First-principles data

a free-standing (100) film of 6 cation layers cut from α-PbO2-type (Pbcn) TiO2, indexed on a 4.5 × 5.5 × 4.9 Å cell, with 1 H2O taken up on each face per 27 Å² cell by r2SCAN+rVV10 (remark: this method missed its lab check) => surface energy (mean of both faces, relative to the crystal and free H2O at 0 K) 0.74 J/m², energy change from the bare film (per H2O taken up, negative if favorable) -1.646 eV
slab model of the antipolar orthorhombic Pbca Hf0.5Zr0.5O2 (100) surface (free-standing, 6 cation layers), clean film at a biaxial strain of +3%, Hf planes alternating with Zr planes, indexed to a 10.0 × 5.2 × 5.1 Å bulk cell by PBEsol on r2SCAN+rVV10 geometries (remark: not checked against measurements; it may have no barrier to the lower form; only metastable) => surface energy (mean of both faces, relative to the equally strained crystal) 1.63 J/m², energy relative to the bulk monoclinic (P21/c) phase without strain 598.2 meV per cation, magnitude of the difference between its faces' vacuum levels 0.00 eV
slab model of the antipolar orthorhombic Pbca ZrO2 (201) surface (free-standing, 12 cation layers), pristine surface, indexed using lattice parameters 10.1, 5.3 and 5.1 Å by PBEsol on r2SCAN+rVV10 geometries (remark: not checked against measurements) => surface energy (mean of both faces) 1.44 J/m², energy relative to the bulk monoclinic (P21/c) phase 323.4 meV per cation, energy of the crystal that it was cut from relative to the bulk monoclinic (P21/c) phase 41.0 meV per cation, magnitude of the difference between its faces' vacuum levels 0.00 eV
a free-standing (211) film of 5 cation layers cut from antipolar orthorhombic (Pbca) HfO2, indexed on a 10.0 × 5.2 × 5.0 Å cell, with 3 HF taken up on each face per 89 Å² cell by PBEsol on r2SCAN+rVV10 geometries (remark: not checked against measurements) => surface energy (mean of both faces, relative to the crystal and free HF at 0 K) 0.23 J/m², energy relative to the bulk monoclinic (P21/c) phase and free HF at 0 K 107.4 meV per cation, energy of the crystal that it was cut from relative to the bulk monoclinic (P21/c) phase 42.3 meV per cation, energy change from the bare film (per HF taken up, negative if favorable) -1.982 eV